Formula  Case  Functional  Remark  Result
amorphous indium-gallium oxide (1:2 In:Ga)  Ga atom (neighbours O at 1.80, 1.92 and 1.93 Å; H at 1.53 Å; nearest metal Ga at 2.89 Å; 1.53 Å from the defect) at an O vacancy holding two H (charge +2; as one H on metal and a hydroxyl; the missing O was bonded to 2 In and 1 Ga; nearest metals Ga at 1.9 Å, In at 2.3 Å, In at 2.4 Å, In at 3.4 Å and Ga at 3.5 Å)  HSE06 ΔSCF on r²SCAN geometries  not checked against measurements; a learned potential made the glass; includes a lasting rearrangement of the glass; without the cell's charged background, about 0.2 eV higher per unit of positive charge  Ga 2p XPS binding energy shift vs. the mean over Ga atoms in the defect-free film -0.06 eV
amorphous gallium-zinc oxide (5:1 Ga:Zn)  Ga atom (neighbours O at 1.82, 1.82 and 1.89 Å; H at 1.58 Å; nearest metal Ga at 3.12 Å; 1.58 Å from the defect) at an O vacancy holding two H (charge +2; as one H on metal and a hydroxyl; the missing O was bonded to 3 Ga; nearest metals Ga at 1.8 Å, Ga at 2.0 Å, Ga at 2.2 Å, Ga at 3.1 Å and Zn at 3.6 Å)  LAK ΔSCF on r²SCAN geometries  not checked against measurements; a learned potential made the glass; without the cell's charged background, about 0.2 eV higher per unit of positive charge  Ga 2p XPS binding energy shift vs. the mean over Ga atoms in the defect-free film 0.29 eV
GaN  pair made of Ga-site Cd and a Ga self-interstitial, charge +2, atom: Ga with 4 N at 1.85 to 2.06 Å, 1 Cd at 2.40 Å and 3 Ga at 2.55 to 2.66 Å, part of the defect  HSE06 ΔSCF on r²SCAN geometries  such values missed their lab check, which had only other elements  Ga 2p BE shift vs. pristine crystal 1.83 eV
GaN/SiO2 heterostructure formed on the polar surfaces of GaN  Ga atom (bonded to 1 O at 1.89 Å and 3 N at 1.89 to 1.95 Å; bonded to the added O; 1.5 Å into the GaN from the interface at the N face (000-1) of GaN) at an N dangling bond (backed by three Ga) with O in place of the N (charge 0; 1.1 Å into the GaN from the interface at the N face (000-1) of GaN) in a stack  PBEsol ΔSCF on HSE06 geometries  atoms' shifts narrowly missed their lab check; one small model of the interface  ΔEB(Ga 2p) with respect to the mean EB inside the GaN without the defect 0.19 eV; Ga 2p binding energy shift due to initial-state effects, relative to the line averaged over the GaN interior before the defect is introduced -0.05 eV; final-state contribution to the Ga 2p binding-energy shift relative to the mean line inside defect-free GaN 0.24 eV
amorphous gallium-zinc oxide (2:1 Ga:Zn)  Ga atom (with a share of the trapped electrons; neighbours O at 1.87, 1.91 and 1.91 Å; nearest metal Ga at 2.52 Å; 2.47 Å from the defect) at interstitial H (charge -1; as a hydroxyl; nearest metals Zn at 2.3 Å, Ga at 2.5 Å, Ga at 3.1 Å, Zn at 3.4 Å and Ga at 3.4 Å)  LAK ΔSCF on r²SCAN geometries  not checked against measurements; a learned potential made the glass; metals trap two of the electrons; without the cell's charged background, about 0.2 eV higher per unit of positive charge  Ga 2p XPS binding energy shift vs. the mean over Ga atoms in the defect-free film -0.64 eV
amorphous indium-gallium oxide (1:1 In:Ga)  Ga atom (neighbours O at 1.84, 1.92, 1.95 and 2.09 Å; H at 1.63 Å; nearest metal Ga at 3.02 Å; 1.63 Å from the defect) at an O vacancy holding two H (charge 0; as two H on metals; the missing O was bonded to 2 In and 1 Ga; nearest metals Ga at 1.7 Å, In at 2.2 Å, In at 2.2 Å, In at 3.6 Å and Ga at 3.7 Å)  LAK ΔSCF on r²SCAN geometries  not checked against measurements; a learned potential made the glass  Ga 2p XPS binding energy shift vs. the mean over Ga atoms in the defect-free film -0.21 eV
Al2SiO5/GaN(0001) interface  Ga atom (bonded to 1 F at 1.84 Å and 3 N at 1.92 to 1.94 Å; bonded to the added F; 1.0 Å into the GaN from the interface at the Ga face (0001) of GaN) at a Ga dangling bond (backed by three N) with added F (charge 0; 0.2 Å into the GaN from the interface at the Ga face (0001) of GaN) in a stack  r²SCAN ΔSCF on HSE06 geometries  atoms' shifts narrowly missed their lab check; one small model of the interface  ΔEB(Ga 2p) with respect to the mean EB inside the GaN without the defect 0.51 eV
In-Ga-Zn oxide (amorphous, 4:2:3 metal atomic ratio)  Ga atom (neighbours O at 1.82, 1.87 and 1.89 Å; H at 1.58 Å; nearest metal Zn at 3.20 Å; 1.58 Å from the defect) at an O vacancy with one H 3.4 Å away (charge -1; as H on metal; the missing O was bonded to 1 In, 1 Ga and 2 Zn; the metals nearest to the vacant site are In at 1.4 Å, In at 2.1 Å, In at 2.1 Å, Zn at 3.0 Å and Ga at 3.4 Å)  LAK ΔSCF on r²SCAN geometries  not checked against measurements; a learned potential made the glass; metals trap two of the electrons, and in HSE06 such forms are almost never as stable as charge +1; without the cell's charged background, about 0.2 eV higher per unit of positive charge  Ga 2p XPS binding energy shift vs. the mean over Ga atoms in the defect-free film 0.22 eV
GaN/Si3N4 heterostructure formed on the polar surfaces of GaN  Ga atom (bonded to 3 N at 1.87 to 1.89 Å and 1 H at 1.95 Å; bonded to the added H; 3.3 Å into the GaN from the interface at the N face (000-1) of GaN) at interstitial H (charge +1; 5.2 Å into the GaN from the interface at the N face (000-1) of GaN) in a stack  HSE06 ΔSCF  atoms' shifts narrowly missed their lab check; one small model of the interface  Ga 2p chemical shift relative to the same atom in the absence of the defect 1.30 eV
4H-SiC  pair made of Si-site Ga and F at an interstitial site, 4H polytype, charge 0, on the Si site with 4 C at 1.89 to 1.90 Å, atom: Ga with 1 F at 1.83 Å, 3 C at 1.91 to 1.96 Å and 1 Si at 2.64 Å, part of the defect  PBEsol ΔSCF on r²SCAN geometries  such values missed their lab check, which had only other elements  Ga 2p core-level shift with respect to Ga_Si in the -1 charge state 1.12 eV
In-Ga-Zn oxide (amorphous, 1:1:2 metal atomic ratio)  nearest metal to an H on metal at an O vacancy holding one H (charge -1; with two electrons trapped on metals)  LAK ΔSCF on r²SCAN geometries  not checked against measurements; a learned potential made the glass; without the cell's charged background, about 0.2 eV higher per unit of positive charge; most sites may ionize in a larger cell; some sites include a lasting rearrangement of the glass; most sites are probably less stable than at charge +1  average Ga 2p chemical shift at 10 gallium sites from the mean gallium binding energy in the defect-free film -0.06 eV; Ga 2p XPS binding-energy shift from the element's average in the defect-free film (lowest of 10 sites occupied by Ga) -0.29 eV; highest Ga 2p core-level shift among 10 Ga sites, relative to the mean Ga 2p binding energy of the defect-free film 0.39 eV
In-Ga-Zn oxide (amorphous, 1:3:2 metal atomic ratio)  Ga atom (with a share of the trapped electrons; neighbours O at 1.89, 1.89 and 1.91 Å; nearest metal Ga at 2.38 Å; 1.74 Å from the defect) at an O vacancy holding one H (charge -1; as H on metal; the missing O was bonded to 2 Ga and 1 Zn; nearest metals Ga at 1.5 Å, Ga at 1.7 Å, Zn at 2.3 Å, Ga at 3.2 Å and Ga at 3.3 Å)  HSE06 ΔSCF on r²SCAN geometries  not checked against measurements; a learned potential made the glass; metals trap two of the electrons, and in HSE06 such forms are almost never as stable as charge +1; without the cell's charged background, about 0.2 eV higher per unit of positive charge  Ga 2p XPS binding energy shift vs. the mean over Ga atoms in the defect-free film -0.49 eV
amorphous gallium-zinc oxide (1:2 Ga:Zn)  Ga atom (with a share of the trapped electrons; neighbours O at 1.90, 1.93 and 1.98 Å; nearest metal Zn at 2.46 Å; 1.5 Å from the defect) at an O vacancy (charge 0; the missing O was bonded to 1 Ga and 2 Zn; nearest metals Ga at 1.5 Å, Zn at 1.5 Å, Zn at 1.9 Å, Ga at 3.0 Å and Zn at 3.3 Å)  LAK ΔSCF on r²SCAN geometries  not checked against measurements; a learned potential made the glass  Ga 2p XPS binding energy shift vs. the mean over Ga atoms in the defect-free film -0.44 eV
Al2O3/Al0.25Ga0.75N(0001) interface  Ga atom (bonded to 3 N at 1.97 to 2.02 Å; 1.9 Å from the defect's centre; 3.4 Å into the Al0.25Ga0.75N from the interface at the Ga face (0001) of Al0.25Ga0.75N) at an N vacancy (charge 0; spin moment 1 μB; 4.0 Å into the Al0.25Ga0.75N from the interface at the Ga face (0001) of Al0.25Ga0.75N) in a stack  PBEsol ΔSCF on HSE06 geometries  atoms' shifts narrowly missed their lab check; one small model of the interface; the glass has partly ordered; the mean of any spin-split line  ΔEB(Ga 2p) with respect to the mean EB inside the Al0.25Ga0.75N without the defect -0.27 eV
amorphous SiO2 film on amorphous InGaZnO4  Ga atom (bonded to 4 O at 1.83 to 1.90 Å; 2.4 Å from the defect's centre; 6.0 Å into the amorphous InGaZnO4 from the other interface) at an O vacancy with added H (charge +3; 6.3 Å into the amorphous InGaZnO4 from the interface) in a stack  HSE06 ΔSCF  atoms' shifts narrowly missed their lab check; one small model of the interface; includes a wider rearrangement of the stack; an unsure alignment; atoms move off their sites; the passivant doesn't stay bonded at the defect  Ga 2p chemical shift relative to the same atom in the absence of the defect 0.98 eV
amorphous indium-gallium oxide (2:1 In:Ga)  Ga atom (neighbours O at 1.95, 1.98, 1.99, 1.99 and 2.01 Å; H at 1.75 Å; nearest metal In at 2.97 Å; 1.75 Å from the defect) at an O vacancy holding one H (charge -1; as H on metal; the missing O was bonded to 2 In and 1 Ga; nearest metals Ga at 1.5 Å, In at 2.0 Å, In at 2.6 Å, In at 3.2 Å and Ga at 3.2 Å)  r²SCAN ΔSCF  not checked against measurements; a learned potential made the glass; it may ionize in a larger cell; metals trap two of the electrons, and in HSE06 such forms are almost never as stable as charge +1; without the cell's charged background, about 0.2 eV higher per unit of positive charge  Ga 2p XPS binding energy shift vs. the mean over Ga atoms in the defect-free film -0.46 eV
pseudomorphic Al0.25Ga0.75N/GaN(0001)  Ga atom (bonded to 3 N at 1.95 to 2.00 Å; 1.9 Å from the defect's centre; 6.1 Å into the GaN from the interface at the Ga face (0001) of GaN) at an N vacancy (charge 0; spin moment 1 μB; 6.2 Å into the GaN from the interface at the N face (000-1) of GaN) in a stack  PBEsol ΔSCF on HSE06 geometries  atoms' shifts narrowly missed their lab check; one small model of the interface; the alloy is an ordered stand-in; the mean of any spin-split line  ΔEB(Ga 2p) with respect to the mean EB inside the GaN without the defect -0.22 eV
Al2O3/GaN(0001) interface  Ga atom (bonded to 2 O at 1.90 to 2.04 Å and 2 N at 1.92 to 1.93 Å; bonded to the added O; 0.8 Å into the GaN from the interface at the Ga face (0001) of GaN) at an N vacancy with added O (charge +1; 1.5 Å into the GaN from the interface at the Ga face (0001) of GaN) in a stack  PBEsol ΔSCF on HSE06 geometries  atoms' shifts narrowly missed their lab check; one small model of the interface; the glass has partly ordered  Ga 2p chemical shift relative to the same atom in the absence of the defect 0.83 eV; initial-state Ga 2p binding energy shift relative to the same atom in the defect-free structure 0.74 eV; Ga 2p chemical shift due to final-state effects, relative to the same atom in the defect-free system 0.09 eV
amorphous Ga2O3 (a-Ga2O3)  Ga atom (neighbours O at 1.85, 1.92, 1.92, 1.97 and 2.22 Å; nearest metal Ga at 2.95 Å; 3.56 Å from the defect) at an O vacancy (charge +2; the missing O was bonded to 3 Ga; nearest metals Ga at 1.6 Å, Ga at 2.1 Å, Ga at 2.2 Å, Ga at 3.1 Å and Ga at 3.3 Å)  r²SCAN ΔSCF  not checked against measurements; a learned potential made the glass; includes a lasting rearrangement of the glass; without the cell's charged background, about 0.2 eV higher per unit of positive charge  Ga 2p XPS binding energy shift vs. the mean over Ga atoms in the defect-free film 0.26 eV
amorphous Al2O3 film on amorphous InGa3Zn2O8  Ga atom (bonded to 4 O at 1.81 to 1.89 Å; 2.4 Å from the defect's centre; 0.4 Å into the amorphous InGa3Zn2O8 from the interface) at an O vacancy (charge +2; 0.2 Å into the amorphous InGa3Zn2O8 from the interface) in a stack  HSE06 ΔSCF  atoms' shifts narrowly missed their lab check; one small model of the interface; includes a wider rearrangement of the stack  Ga 2p chemical shift relative to the same atom in the absence of the defect 0.50 eV
amorphous InGaZnO4 (a-InGaZnO4)  Ga atom (with a share of the trapped electrons; neighbours O at 1.83, 1.86 and 1.87 Å; nearest metal In at 2.75 Å; 1.43 Å from the defect) at an O vacancy with one H 4.0 Å away (charge -1; as H on metal; the missing O was bonded to 1 In, 1 Ga and 1 Zn; the metals nearest to the vacant site are Ga at 1.4 Å, In at 1.7 Å, Zn at 2.2 Å, Zn at 3.3 Å and In at 3.5 Å)  LAK ΔSCF on r²SCAN geometries  not checked against measurements; a learned potential made the glass; metals trap two of the electrons, and in HSE06 such forms are almost never as stable as charge +1; without the cell's charged background, about 0.2 eV higher per unit of positive charge  Ga 2p XPS binding energy shift vs. the mean over Ga atoms in the defect-free film -0.55 eV
Al2O3 on In0.5Ga0.5As(001) (As-term.)  Ga atom (bonded to 3 As at 2.45 to 2.57 Å and 1 S at 2.52 Å; bonded to the added S; 2.6 Å into the In0.5Ga0.5As from the interface) at an As dangling bond (backed by one As, one Ga and one In) with S in place of the As (charge 0; 1.3 Å into the In0.5Ga0.5As from the interface) in a stack  HSE06 ΔSCF  atoms' shifts narrowly missed their lab check; one small model of the interface; the alloy is an ordered stand-in  ΔEB(Ga 2p) with respect to the mean EB inside the In0.5Ga0.5As without the defect 0.19 eV